When a vacant P site complexed with Sn incorporated on the In sublattice in ZB indium phosphide (charge +1, spin 1/2, about Cs symmetry, nucleus: In with 4 P at 2.55 to 2.58 Å, 4.22 Å from the atom with the most spin, mean of 2 alike) is calculated with DD-PBE0 on HSE06 geometries (remark: this charge is never the stable one; the isotropic part lacks core polarization), the ¹¹⁵In isotropic hyperfine constant is 85.3 MHz and the anisotropic ¹¹⁵In hyperfine interaction constant b (A∥ = a + 2b) is 5.19 MHz. We ran PBEsol on HSE06 geometries on a Zn-on-Ga antisite complexed with Sn incorporated on the Ga sublattice in IGZO (space group P2/m, no. 10) (Ga and Zn ordered in rows, charge +1, spin 1/2, about C1 symmetry, nucleus: In with 6 O at 2.15 to 2.23 Å, 4.64 Å from the atom with the most spin) (remark: the isotropic part lacks core polarization) and found that its ¹¹⁵In isotropic hyperfine constant is -28.0 MHz and its anisotropic ¹¹⁵In hyperfine interaction constant b (A∥ = a + 2b) is 0.55 MHz. When Mo incorporated on the In sublattice in bixbyite indium oxide (charge +1, spin 1, on the In site with 6 O at a mean 2.19 Å, about C2 symmetry, nucleus: In with 6 O at 2.12 to 2.30 Å, 3.39 Å from the atom with the most spin, mean of 2 alike) is calculated with PBEsol on HSE06 geometries (remark: the isotropic part lacks core polarization), the ¹¹⁵In isotropic hyperfine constant is 85.7 MHz and the anisotropic ¹¹⁵In hyperfine interaction constant b (A∥ = a + 2b) is 1.08 MHz. We ran PBEsol on HSE06 geometries on a vacant Ga site complexed with In incorporated on the Ga sublattice in beta-gallium oxide (space group C2/m, no. 12) (charge -1, spin 1, on the Ga site with 4 O at a mean 1.84 Å and the Ga site with 6 O at a mean 2.00 Å, about Cs symmetry, nucleus: In with 6 O at 2.08 to 2.23 Å, part of the defect, 3.51 Å from the atom with the most spin) (remark: the isotropic part lacks core polarization) and found that its ¹¹⁵In isotropic hyperfine constant is -1.81 MHz and its anisotropic ¹¹⁵In hyperfine interaction constant b (A∥ = a + 2b) is 0.13 MHz. We ran PBEsol on HSE06 geometries on an interstitial Ni atom complexed with an In substitutional in diamond cubic silicon (charge 0, spin 1/2, about Cs symmetry, nucleus: In with 4 Si at 2.48 to 2.68 Å and 1 Ni at 2.53 Å, part of the defect, 2.53 Å from the atom with the most spin) (remark: the isotropic part lacks core polarization) and found that its ¹¹⁵In isotropic hyperfine constant is -1.75 MHz and its anisotropic ¹¹⁵In hyperfine interaction constant b (A∥ = a + 2b) is 48.9 MHz.